DFT results

| formula | symmetry | functional | result |
|---|---|---|---|
| tetragonal TiTa | P4/nmm, tetragonal | r2SCAN | V/N 17.8 A^3/atom |
| CaPd10P3 | Fm-3m | r2SCAN | volume-specific absorption cross-section σ_abs/V of a small sphere in H₂O (400–700 nm) 21 μm²/μm³; volume-specific absorption cross-section σ_abs/V of a small sphere in H₂O (700–1350 nm) 5.1 μm²/μm³ |
| C6H4BO2Cl | C2/c | r2SCAN+rVV10 | elastic tensor component C46 0.8 GPa |
| monoclinic Cd₃O₂ | Cc, monoclinic | r2SCAN with spin–orbit coupling | band gap Eg including spin-orbit coupling (r2SCAN) 0.98 eV |
| hexagonal Rh₂SbTe | P-6m2, hexagonal | r2SCAN | Rh 4d PDOS per atom integrated over occupied states 8.4; barycentre of the filled part of the Rh 4d band referenced to the Fermi energy -2.74 eV; Sb 5s PDOS per atom integrated over occupied states 1.6; barycentre of the filled part of the Sb 5s band referenced to the Fermi energy -10.17 eV; Sb 5p PDOS per atom integrated over occupied states 3.1; barycentre of the filled part of the Sb 5p band referenced to the Fermi energy -4.02 eV |
| tetragonal Ta₅Mo₄Pt | P4/mmm, tetragonal | r2SCAN | N_5d(EF) of Ta in states/(eV·Ta atom) 0.43; N_4d(EF) of Mo in states/(eV·Mo atom) 0.52; N_5d(EF) of Pt in states/(eV·Pt atom) 0.34 |
| monoclinic Rb₄OCl | C2/c, monoclinic | r2SCAN+rVV10 | mean net atomic charge of Rb from Bader analysis 0.63 e; mean net atomic charge of O from Bader analysis -1.51 e; mean net atomic charge of Cl from Bader analysis -0.92 e |
| LiSb(BO3)2 | P21/c | r2SCAN shifted to the HSE06 gap | direct-transition absorption onset at α = 1 × 10⁴ cm⁻¹ 5.74 eV; theoretical absorption onset relative to the band gap 0.26 eV; direct-transition absorption onset at α = 10 × 10⁴ cm⁻¹ 6.24 eV; α_direct at λ = 589 nm 0.00 per μm; ideal solar cell efficiency for a 0.5 μm thick absorber with direct absorption only 0.0 % |